cubic CdScLaZn (F-43m, #216) | DFT (r2SCAN) | formation energy -0.3 eV/atom